Q: What does GGA-PBEsol give for the Ag_Mg defect in magnesium scandium cobalt boride MgScCo4B4 (P4/mmm) (1 out of 4)?
A: The DOS within ~0.4 eV of E_F is 0.392 states/eV per atom.

Q: What does r²SCAN give for Fe4Co3 (I4/mmm)?
A: The DOS within ~0.4 eV of E_F is 0.414 states/eV per atom, the spin polarization near the Fermi level is -37.10 % and the largest atomic spin magnetic moment is 3.082 μ_B.

Task: estimate the optPBE-vdW result for the Sr_La[0] defect in strontium lanthanum copper arsenide SrLaCu2As2 (P-3m1) (supercell size: 24 atoms).
Answer: DOS within ~0.4 eV of E_F 0.355 states/eV per atom

Task: estimate the r²SCAN result for the Hf_Nb defect (site 2 of 2) in NbRh intermetallic (Pmma) (1 out of 12).
Answer: DOS within ~0.4 eV of E_F 0.851 states/eV per atom

Q: What does SevenNet-l3i5 (machine-learned potential) give for the iron hafnium silicide Fe2HfSi2 (Pbcm)?
A: The volume is 13.1 Å³ per atom.

Task: estimate the SevenNet-l3i5 (machine-learned potential) result for the rubidium palladium platinum oxide Rb2PdPtO4 (Amm2).
Answer: formation energy -0.93 eV per atom

Task: estimate the r2SCAN+rVV10 result for the (110) surface of Ti4WCo3 (P4/mmm) (6.4 Å film).
Answer: specific surface energy 2.58 J/m2

Q: What does r²SCAN give for the (100) surface of CaScSe2 (P4/nmm) (9.9 Å film)?
A: The specific surface energy is 0.87 J/m2.

Task: estimate the HSE result for a (001)-oriented surface of LuSn2 intermetallic (Cmcm) (slab thickness = 4.3 Å).
Answer: calculated band gap 0.00 eV

Task: estimate the MACE-MPA-0 (machine-learned potential) result for the calcium manganese gallium germanide Ca3MnGa3Ge2 (P-62m).
Answer: bulk modulus B_0 47 GPa

Task: estimate the r2SCAN+SOC result for a (101)-oriented surface of calcium rhodium silicide CaRhSi (P4/nmm) (slab thickness = 14.0 Å).
Answer: specific surface energy 1.27 J/m2

Q: What does rSCAN give for CdInGaSe2Te2 (C2)?
A: The calculated band gap is 1.37 eV.